Compound; Space group; Case; Functional; Remark; Magnetic moment [μB/atom]
MnFePdNi; P3m1; (11-20) surface, 3.8 Å film; HSE06; -; 2.09
EuFeO3 (100); Pnma, #62; 5.3 Å slab; HISS; "not the ground state; doubtful: the result may owe much to the strain of another method's geometry"; 1.80
FePd2Ni6 (100); C2/m, #12; 10.2 Å slab; rev-vdW-DF2; -; 0.84
TaRu2Ge; -; (100) slab, about 8 Å thick, orientation given in the ordered crystal's axes, with iron in place of the outermost ruthenium; HSE06; -; 0.54
SrCo2PAs (100); I4mm, #107; 3.8 Å slab; PBEsol; doubtful; 0.21
NbCrTe5; P21/m; (010) surface, 9.6 Å film; TM; -; 0.37
La2CoRh3Pt6; C2/m, #12; -; PBEsol; not the ground state; 0.11
MnGaSn; -; (001) slab, thickness ~12 Å, In replacing the outermost Sn atoms; r2SCAN; -; 1.07
CrCo5; -; (100) film, about 7 Å thick ({110} on the underlying cubic axes), with Rh for the outermost Co; r2SCAN; doubtful; 0.65
DyAgTe2 (001); P-421m, #113; 4.7 Å slab; PBEsol; -; 1.25
Tl2RuCl2Br4; C2/m, #12; -; HSE06; -; 0.22
SrRuPb2O6 (001); P21/c, #14; 4.1 Å slab; PBEsol; -; 0.00
Y2Fe3Al; P63/mmc, #194; -; vdW-DF2; -; 0.69
MnFe2Al3; -; (101) slab, approx. thickness: 8 Å, orientation: {310} (parent cubic basis), substitution: Cd for outermost Al; AM05; -; 0.92
MnNi5 (100); Cmmm, #65; 5.2 Å slab; vdW-DF-cx; -; 1.11
Fe5Ni6Ge; Immm, #71; -; HSE06; doubtful: the cells may be in different spin or electronic states, so their differences needn't come from the stated change; 1.60
Mg2Sc3Ni2; -; (110) slab, about 11 Å thick, orientation given in the ordered crystal's axes, with lithium in place of the outermost magnesium; PBEsol; -; 0.04
Sr4MoWO8; Cmmm; -; HSE06; -; 0.14
Mn2VCo6Ge3; Immm, #71; -; rev-vdW-DF2; -; 1.09
NiRhCo8Pt; Cm, #8; -; HISS; doubtful: the run may have ended in a false, metastable or unconverged electronic or spin state; 1.64
GdGa2 (10-11); P6/mmm, #191; 10.8 Å slab; HSEsol; -; 2.41
TiCo3Al2 (010); Cmmm, #65; 18.3 Å slab; BEEF-vdW; -; 0.09
MgTbNi; Cmcm; -; optPBE-vdW; -; 2.00
MnRh6Al5 (010); Cmmm, #65; 12.6 Å slab; LDA; -; 0.35